With r2SCAN+D3(BJ), we obtain for a (0001)-oriented surface of trigonal Ti₂V₄W₃ (P-3m1) (8.0 Å film) a WF of 4.22 eV. Calculations on a (010)-oriented surface of orthorhombic As₂La₃S (Immm) (9.0 Å film) with PBEsol yield a WF of 3.06 eV. With HISS, we obtain for a (110)-oriented surface of cubic FeTa (Pm-3m) (4.3 Å film) (remark: doubtful) a WF of 4.61 eV. Calculations on a (110)-oriented surface of tetragonal IrNi₄Sc₅ (P4/mmm) (8.8 Å film) with r²SCAN yield a WF of 3.67 eV. With r2SCAN+D3(BJ)-ATM, we obtain for the (010) surface of In4HgTe3 (P2/c) (8.7 Å film) a WF of 4.71 eV. Calculations on a (110)-oriented surface of cubic MgPd₂Sb (Fm-3m) (11.4 Å film) with WC yield a WF of 4.33 eV. Calculations on the (100) surface of Ti2NiZn5 (I4/mmm) (9.6 Å film) with r²SCAN (remark: doubtful) yield a WF of 4.11 eV. Calculations on a (11-20)-oriented surface of hexagonal B₂Nb₄SSn (P-6m2) (8.2 Å film) with r²SCAN yield a WF of 3.98 eV. Calculations on a (110)-oriented surface of cubic Nb₂SnTi (F-43m) (4.6 Å film) with PBEsol yield a WF of 4.35 eV. With r²SCAN, we obtain for v(S)⁰ (next to 1 Ni) in a sheet of NiS₆Ta₂ (27-atom cell) a WF of 5.36 eV. With PBEsol, we obtain for a (100)-oriented surface of tetragonal BaGe₂PdSi (I4mm) (6.8 Å film) a WF of 3.69 eV. With PBEsol, we obtain for a (110)-oriented surface of tetragonal AuHf₂Ta (P4/mmm) (9.5 Å film) a WF of 4.25 eV. Calculations on a (110)-oriented surface of tetragonal HfIr₃Sc₂ (P4/mmm) (6.6 Å film) with r²SCAN yield a WF of 4.31 eV. Calculations on a (001)-oriented surface of monoclinic La₈PdSn₂ (C2/m) (19.3 Å film) with PBEsol yield a WF of 3.07 eV. Calculations on a (110)-oriented surface of tetragonal GaIr₄Sc₅ (P4/mmm) (4.5 Å film) with LDA yield a WF of 3.53 eV. With HSE06, we obtain for a (101)-oriented surface of tetragonal Ni₄W (I4/m) (6.0 Å film) a WF of 4.77 eV. With HSE06, we obtain for the (010) surface of HfZrW2C4 (C2/m) (6.3 Å film) a WF of 3.68 eV. Calculations on a slab model of the (001) surface of NiSi (about 8 Å thick, with Pt for the outermost Ni) with r²SCAN yield a WF of 4.80 eV. Calculations on a (100)-oriented surface of tetragonal Fe₂GaNi (I4/mmm) (6.9 Å film) with HSE06 (remark: doubtful) yield a WF of 4.21 eV. Calculations on a (100)-oriented surface of orthorhombic BiCaPd (Pnma) (3.7 Å film) with r2SCAN+SOC yield a WF of 3.48 eV. Calculations on a (110)-oriented surface of tetragonal Nb₂RuTa₂ (I4/mmm) (4.5 Å film) with r²SCAN yield a WF of 4.48 eV. Calculations on a (11-20)-oriented surface of rhombohedral BiLaTeY (R3m) (6.7 Å film) with r²SCAN yield a WF of 3.21 eV. With r²SCAN, we obtain for a (100)-oriented surface of tetragonal CaLa₂Mg₅ (I4/mmm) (5.0 Å film) (remark: doubtful: the cells may differ in a second way, such as a distortion that only some of them made, so their differences needn't come from the stated change) a WF of 3.06 eV. Calculations on the (11-20) surface of Zr4InSiC2 (P-6m2) (5.0 Å film) with r²SCAN yield a WF of 3.39 eV. Calculations on a (110)-oriented surface of tetragonal Ir₄Ru (I4/m) (8.5 Å film) with PBEsol yield a WF of 5.16 eV. Calculations on a (110)-oriented surface of tetragonal Ge₂Ru₃Ta (P4/mmm) (8.5 Å film) with HSE06 yield a WF of 4.57 eV. With rev-vdW-DF2, we obtain for the (100) surface of PbSn4SeTe4 (I4/mmm) (6.6 Å film) a WF of 4.37 eV. With TM, we obtain for a (101)-oriented surface of tetragonal O₆Ru₂Zn (P4₂/mnm) (8.1 Å film) a WF of 6.23 eV. With BEEF-vdW, we obtain for a (10-11)-oriented surface of trigonal IrO₆Ru₂ (P-3m1) (11.2 Å film) a WF of 6.16 eV. Calculations on a (001)-oriented surface of orthorhombic PtRu₆Ta₅ (Immm) (12.7 Å film) with r2SCAN+SOC yield a WF of 4.75 eV. With optB88-vdW, we obtain for a (101)-oriented surface of tetragonal Fe₄Hf₅Ta (P4/mmm) (9.2 Å film) a WF of 3.49 eV. Calculations on a (100)-oriented surface of tetragonal AlLaZn₃ (I4mm) (6.5 Å film) with r²SCAN yield a WF of 3.59 eV.